r²SCAN predicts that Ti5B6 in Cmmm has a real relative permittivity (n² − k²) at 633 nm of 7.1 and an imaginary permittivity ε″ at 633 nm of 17. r²SCAN predicts that Pd2Bi2Te in Cmc21 has a real relative permittivity (n² − k²) at 633 nm of -9.7 and an imaginary permittivity ε″ at 633 nm of 26. r²SCAN gives Mg5PdAu6 in Immm a real relative permittivity (n² − k²) at 633 nm of -17 and an imaginary permittivity ε″ at 633 nm of 15. r²SCAN gives orthorhombic CaLaNi2Al4 in Amm2 a real relative permittivity (n² − k²) at 633 nm of 1.2 and an imaginary permittivity ε″ at 633 nm of 16. r²SCAN predicts that trigonal ScZrPt2Zn2 in P-3m1 has a real relative permittivity (n² − k²) at 633 nm of -0.81 and an imaginary permittivity ε″ at 633 nm of 13. r²SCAN predicts that WPt12Cu3 in P4/mmm has a real relative permittivity (n² − k²) at 633 nm of -16 and an imaginary permittivity ε″ at 633 nm of 25. r2SCAN+rVV10 gives rhombohedral ScZrSb2 in R-3m a real relative permittivity (n² − k²) at 633 nm of 6.9 and an imaginary permittivity ε″ at 633 nm of 15. r²SCAN gives tetragonal Mg4PdIn in I4/mcm a real relative permittivity (n² − k²) at 633 nm of -22 and an imaginary permittivity ε″ at 633 nm of 12. r²SCAN predicts that V2NiRh in I4/mmm has a real relative permittivity (n² − k²) at 633 nm of -7.4 and an imaginary permittivity ε″ at 633 nm of 40. r²SCAN gives trigonal dihafnium sulfide in P-3m1 a real relative permittivity (n² − k²) at 633 nm of 6.8 and an imaginary permittivity ε″ at 633 nm of 17. r²SCAN predicts that rhombohedral Cu4Sn2S5 in R-3m has a real relative permittivity (n² − k²) at 633 nm of 10 and an imaginary permittivity ε″ at 633 nm of 6.8. r²SCAN predicts that La3Au4Zn7 in C2/m has a real relative permittivity (n² − k²) at 633 nm of -9.5 and an imaginary permittivity ε″ at 633 nm of 20. r²SCAN predicts that Sr2AuIn7 in P4mm has a real relative permittivity (n² − k²) at 633 nm of -4.1 and an imaginary permittivity ε″ at 633 nm of 26. r²SCAN gives BaPtAg2In4 in R-3m a real relative permittivity (n² − k²) at 633 nm of -6.9 and an imaginary permittivity ε″ at 633 nm of 22. r²SCAN gives tetragonal VFe6Ge in P4/mmm a real relative permittivity (n² − k²) at 633 nm of 1.0 and an imaginary permittivity ε″ at 633 nm of 26. r²SCAN predicts that tetragonal HfAgGa2 in P4/mmm has a real relative permittivity (n² − k²) at 633 nm of 3.3 and an imaginary permittivity ε″ at 633 nm of 26.